First-principles data

crystal  system  functional  remark  result
uncovered (110) surface of TiO2 with the rutile structure  ordered monolayer of the thiol C6H6S (R-SH → RS* + H*, R = phenyl, H* on a surface anion)  rev-vdW-DF2  not checked against measurements; sensitive to the slab's thickness; a small difference, which magnifies errors; at one density or more, not every molecule is bonded to the surface; at one density or more, protons moved, so the layer isn't quite the equation's product  incremental reaction energy per added molecule (3.49 → 5.23 nm⁻², negative if exothermic) -0.5 eV
bare Ir(111)  ordered monolayer of the carboxylic acid C12H24O3 (R-COOH → RCOO* + ½ H2, R = 11-hydroxyundecyl)  rev-vdW-DF2  not checked against measurements; a thicker slab probably binds a little more strongly; a small difference, which magnifies errors  incremental reaction energy per added molecule (3.93 → 4.49 nm⁻², negative if exothermic) -1.8 eV; incremental reaction energy per added molecule (4.49 → 5.24 nm⁻², negative if exothermic) -1.2 eV
bare Ni(111) surface  ordered monolayer of the carboxylic acid C13H10O2 (R-COOH → RCOO* + ½ H2, R = biphenyl-4-yl)  r²SCAN+rVV10 on rev-vdW-DF2 geometries  not checked against measurements; a small difference, which magnifies errors  incremental reaction energy per added molecule (3.21 → 3.85 nm⁻², negative if exothermic) -2.6 eV; incremental reaction energy per added molecule (3.85 → 4.81 nm⁻², negative if exothermic) -2.0 eV
bare Au(111) surface  ordered monolayer of the amine C6H7N (R-NH2 → RNH2*, R = phenyl)  BEEF-vdW on rev-vdW-DF2 geometries  not checked against measurements; without the herringbone reconstruction; a small difference, which magnifies errors; at one density or more, no molecule is bonded to the surface; at one density or more, not every molecule is bonded to the surface  incremental reaction energy per added molecule (3.92 → 4.58 nm⁻², negative if exothermic) -0.5 eV
pristine NiAl(110)  ordered monolayer of the phosphonic acid C2H7O3P (R-PO(OH)2 → RPO3H* + ½ H2, R = ethyl)  BEEF-vdW on rev-vdW-DF2 geometries  not checked against measurements; a small difference, which magnifies errors  incremental reaction energy per added molecule (3.46 → 4.33 nm⁻², negative if exothermic) -2.4 eV
Si(110), with one H on each top Si atom  ordered monolayer of the alkene C6H12 (Si-H* + R-CH=CH2 → Si-CH2CH2R*, R = butyl)  optB88-vdW on rev-vdW-DF2 geometries  not checked against measurements; a small difference, which magnifies errors  incremental reaction energy per added molecule (3.19 → 4.79 nm⁻², negative if exothermic) -1.9 eV
bare Pt(111)  ordered monolayer of the phosphonic acid C8H19O3P (R-PO(OH)2 → RPO3* + H2, R = octyl)  optB88-vdW on rev-vdW-DF2 geometries  not checked against measurements; a small difference, which magnifies errors  incremental reaction energy per added molecule (3.75 → 4.28 nm⁻², negative if exothermic) -1.1 eV; incremental reaction energy per added molecule (4.28 → 5.00 nm⁻², negative if exothermic) -0.5 eV
bare α-Al2O3(1-102)  ordered monolayer of the sulfonic acid C10H5F17O3S (R-SO3H → RSO3* + H*, R = 1H,1H,2H,2H-perfluorodecyl, H* on a surface anion)  optB88-vdW on rev-vdW-DF2 geometries  not checked against measurements; a small difference, which magnifies errors  incremental reaction energy per added molecule (2.05 → 2.74 nm⁻², negative if exothermic) -4.6 eV; incremental reaction energy per added molecule (2.74 → 3.08 nm⁻², negative if exothermic) -3.8 eV
bare Cu(111)  ordered monolayer of the phosphonic acid C2H7O3P (R-PO(OH)2 → RPO3H* + ½ H2, R = ethyl)  rev-vdW-DF2  not checked against measurements; a small difference, which magnifies errors  incremental reaction energy per added molecule (4.55 → 5.21 nm⁻², negative if exothermic) -0.8 eV
pristine GaN(10-10)  ordered monolayer of the carboxylic acid C12H24O3 (R-COOH → RCOO* + H*, R = 11-hydroxyundecyl, H* on a surface anion)  BEEF-vdW on rev-vdW-DF2 geometries  not checked against measurements; a small difference, which magnifies errors  incremental reaction energy per added molecule (2.43 → 3.04 nm⁻², negative if exothermic) -4.6 eV; incremental reaction energy per added molecule (3.04 → 4.06 nm⁻², negative if exothermic) -2.3 eV
bare Ta(110) surface  ordered monolayer of the phosphonic acid C12H24F3O3P (R-PO(OH)2 → RPO3H* + ½ H2, R = 12,12,12-trifluorododecyl)  BEEF-vdW on rev-vdW-DF2 geometries  not checked against measurements; a small difference, which magnifies errors  incremental reaction energy per added molecule (3.26 → 3.72 nm⁻², negative if exothermic) -2.5 eV; incremental reaction energy per added molecule (3.72 → 4.35 nm⁻², negative if exothermic) -3.9 eV
uncovered (110) surface of SnO2 with the rutile structure  ordered monolayer of the alcohol C8H18O (R-OH → RO* + H*, R = octyl, H* on a surface anion)  optB88-vdW on rev-vdW-DF2 geometries  not checked against measurements; sensitive to the slab's thickness; a small difference, which magnifies errors; at one density or more, protons moved, so the layer isn't quite the equation's product  incremental reaction energy per added molecule (3.11 → 4.66 nm⁻², negative if exothermic) -1.5 eV